## monoclinic zirconium dioxide (space group No. 14), La–Ge complex (LaZr–GeZr), charge -1
r²SCAN results
remark: such values missed their lab check
initial-state shift in O 1s core-electron binding energy (ΔCEBE) from its perfect-crystal value, for a single atom 4.3 Å from the defect center: -0.42 eV

## monoclinic HfO2 (space group P21/c), Al on Hf's site next to Ti on Hf's site, charge -1
r²SCAN results
remark: such values missed their lab check
initial-state O 1s BE shift vs. pristine bulk (one atom at 3.0 Å from the defect center, lower-valued of 2 distinct environments there): -0.38 eV
O 1s BE(defective) − BE(pristine), initial state only, single atom, higher-valued of 2 kinds of site at 3.0 Å from the defect centre: -0.15 eV
initial-state shift in O 1s core-electron binding energy (ΔCEBE) from its perfect-crystal value, for a single atom 3.2 Å from the defect center: -0.22 eV
initial-state shift in O 1s core-electron binding energy (ΔCEBE) from its perfect-crystal value, for a single atom 3.3 Å from the defect center: -0.47 eV
initial-state shift in O 1s core-electron binding energy (ΔCEBE) from its perfect-crystal value, for a single atom 3.7 Å from the defect center: -0.29 eV
initial-state shift in O 1s core-electron binding energy (ΔCEBE) from its perfect-crystal value, for a single atom 4.2 Å from the defect center: -0.86 eV

## rhombohedral LAO, H–Ca complex (H_i–Ca_La), charge 0
r²SCAN results
remark: such values missed their lab check
initial-state O 1s BE shift vs. pristine bulk (one atom at 1.9 Å from the defect center, lower-valued of 2 distinct environments there): 0.15 eV
O 1s BE(defective) − BE(pristine), initial state only, single atom, higher-valued of 2 kinds of site at 1.9 Å from the defect centre: 1.69 eV
initial-state shift in O 1s core-electron binding energy (ΔCEBE) from its perfect-crystal value, for a single atom 2.3 Å from the defect center: -0.11 eV
initial-state shift in O 1s core-electron binding energy (ΔCEBE) from its perfect-crystal value, for a single atom 2.6 Å from the defect center: -0.06 eV
initial-state shift in O 1s core-electron binding energy (ΔCEBE) from its perfect-crystal value, for a single atom 2.7 Å from the defect center: -0.14 eV
initial-state shift in O 1s core-electron binding energy (ΔCEBE) from its perfect-crystal value, for a single atom 2.8 Å from the defect center: -0.16 eV